## non-crystalline InGaZnO$_{4}$, Zn atom (bonded to 4 O; 2.69 Å from the defect) at an O vacancy (charge 0; the missing O was bonded to 1 Ga and 3 Zn; nearest metals Ga at 1.5 Å, Zn at 1.5 Å, Zn at 2.6 Å, Zn at 2.7 Å and Ga at 3.6 Å)
LAK on r²SCAN geometries results
remark: such values missed their lab check; a learned potential made the glass; the sign means little, as η is near 1
⁶⁷Zn NQCC (C_Q): 28.3 MHz

## Ta in Im-3m, dissolved Al
r2SCAN results
remark: this method missed its lab check on differences between solutes
equilibrium activation enthalpy of vacancy-assisted diffusion, with its most stable site as the zero of energy: 3.72 eV

## wurtzite GaN in P63mc, vacancy of Ga next to interstitial H, in its lowest form at each charge
HSE06 results
remark: the spin is unsure; not checked against measurements
acceptor ionization energy (0/-1): 1.32 eV
shift per unit pressure of the (0/-1) defect level measured from the valence band edge, E$_{T}$ − E$_{V}$: -5 meV/GPa
linear pressure coefficient of E$_{CBM}$ − ε(0/-1): 43 meV/GPa

## amorphous SiO2 with 4.1 OH per nm², etch step (*O)2Si(OH)2 + HF(g) → (*O)2SiF(OH) + H2O(g) (HF replacing OH), at a site where one Si atom starts bonded to O at 1.60, O at 1.63, O at 1.64, O at 1.64 Å, 1.45 nm² cell
RPBE//r²SCAN+rVV10 results
remark: r2SCAN+rVV10 missed its lab check on barriers; one patch of a glass that a learned potential made; one site of one small amorphous model; the surface is metastable, as it has a lower form
E(TS) − E(adsorbed state): 1.00 eV
energy of the transition state relative to the isolated reactants: 0.65 eV
activation energy of the reverse reaction, measured from the adsorbed products: 0.44 eV

## reaction [Zn(H$_{2}$O)$_{6}$]²⁺ + C$_{6}$H$_{5}$O⁻ ⇌ [Zn(C$_{6}$H$_{5}$O)(H$_{2}$O)$_{5}$]⁺ + H$_{2}$O in aqueous solution, ligand, in any protonation state: phenolate
r²SCAN-D4/SMD//B3LYP-D4 with no outer waters results
remark: the same calculation in ωB97M-V/SMD missed its lab check; the method's mean absolute error on like measurements is 8.8 log units
binding constant expressed as log10 K at 25 °C: 7.8

## freestanding (010)-oriented ZrO$_{2}$ thin film 6 cation layers thick, cut from the ferroelectric orthorhombic Pca2_1 phase, polarization along c, H$_{2}$O adsorbed on both sides, 2 per side per 27 Å² surface cell
one-shot HSE06 on r²SCAN+rVV10 orbitals and geometries results
remark: this method missed its lab check; sensitive to the arrangement of H; the k-mesh can miss a band edge
ionisation energy from the bulk band edge (mean of both faces): 7.95 eV

## the reaction RuO(Cp)* → RuO* + (Cp)* on Ru(10-15)
harmonic transition-state theory on RPBE//rev-vdW-DF2 results
remark: the barrier may be too low, as DFT didn't follow the whole path
log10(k$_{f}$/s⁻¹) at 200 °C: 9.0
log10(k$_{f}$/s⁻¹) at 300 °C: 9.7
log10(k$_{f}$/s⁻¹) at 400 °C: 10.2
base-10 logarithm of the per-site reverse rate constant in s⁻¹ at 300 °C and unit coverages: 6.6

## SiO$_{2}$/strained-Si$_{0.75}$Ge$_{0.25}$(001) (in-plane lattice constant of Si), O atom (bonded to 2 Si at 1.60 to 1.64 Å with an angle of 146°; 3.2 Å from the defect's centre; 0.8 Å into the amorphous SiO2 from the interface) at a Si dangling bond (backed by two Si and one Ge, a model of the Pb1 centre) (charge -1; 0.7 Å into the Si0.75Ge0.25 from the interface) in a stack
PBEsol ΔSCF on HSE06 geometries results
remark: atoms' shifts narrowly missed their lab check; one small model of the interface; the alloy is an ordered stand-in
ΔBE (O 1s, same atom, with defect minus without): -0.63 eV
O 1s initial-state shift referenced to the same atom without the defect: -0.54 eV
final-state relaxation contribution to the O 1s BE shift vs. the same atom with no defect: -0.09 eV